AsGa2P (Cm, #8), +1% biaxial strain in the (010) plane / r²SCAN / volume 22 Å³ per atom